Compound	Theory	Remark	E_act vs. separately adsorbed reactants [eV]
bimolecular surface reaction of Al(CH3)3Br and MoO2Br adsorbates to Al(CH3)2Br and MoO2(CH3)Br adsorbates on the (110) face of molybdenum	rev-vdW-DF2	this method missed its lab check; an adsorbate has partly split; a pose with a barely broken bond is lower; the path may rise further; only an estimate, as no saddle converged; a reactant or product has no intact minimum; further bonds break past the saddle	0.98
step in which adsorbed Ru(CH2CHCHCH2)(CO)3 and adsorbed O react to give adsorbed Ru(CH2CHCHCH2)(CO)2 and adsorbed CO2 on Ru(0001)	r2SCAN+rVV10//rev-vdW-DF2	the same calculation in rev-vdW-DF2 missed its lab check; the saddle is only one stage's, and another may be higher; DFT didn't follow the whole path	2.44
Al(CH3CH(CH2)CH3)2* + RuCl2(CO)3* → Al(CH3CH(CH2)CH3)2Cl* + RuCl(CO)3* on the Al-terminated RuAl(100) surface	rev-vdW-DF2	this method missed its lab check	0.58
step in which adsorbed RhCl2 and adsorbed H react to give adsorbed RhCl and adsorbed HCl on Rh(111)	r2SCAN+rVV10//rev-vdW-DF2	the same calculation in rev-vdW-DF2 missed its lab check; only an estimate, as no saddle converged; the slab's lower magnetic state isn't used	2.00
Mo(NH)F6* + H* → Mo(NH)F5* + HF* on the Mo/N-terminated β-Mo2N(001) surface	RPBE//rev-vdW-DF2	only an estimate, as no saddle converged	0.86
the reaction Si3H8* + Cl* → SiH3SiH2SiH2* + HCl* on Ru/Si-terminated CsCl-type RuSi(110)	rev-vdW-DF2	this method missed its lab check; an adsorbate has partly split	1.11
conversion of adsorbed NH3 and adsorbed oxygen into adsorbed NH2 and adsorbed OH on Co/Si-terminated CoSi2(110)	rev-vdW-DF2	this method missed its lab check; the saddle has no imaginary mode on a rigid slab	0.80
the reaction C2H5* + O* → CH3CH* + OH* on Ni(111)	optB88-vdW//rev-vdW-DF2	the same calculation in rev-vdW-DF2 missed its lab check	1.23
the reaction CH3C(CH)O* + O* → CH3C(C)O* + OH* on Cu(111)	optB88-vdW//rev-vdW-DF2	the same calculation in rev-vdW-DF2 missed its lab check	1.28
step in which adsorbed CH3N(C)CHCN(CH2)CH3 and adsorbed O react to give adsorbed CH3N(C)CHCN(CH)CH3 and adsorbed OH on Co(0001)	optB88-vdW//rev-vdW-DF2	the same calculation in rev-vdW-DF2 missed its lab check	1.12
surface reaction WBr5* + Si* → WBr4* + SiBr* on the Si-terminated (112) surface of tetragonal WSi2	RPBE//rev-vdW-DF2	further bonds break past the saddle	0.84
surface reaction NH3* + I* → NH2* + HI* on the Si-terminated NiSi2(111) surface	r2SCAN+rVV10//rev-vdW-DF2	the same calculation in rev-vdW-DF2 missed its lab check; a lower minimum lies just before the saddle	1.28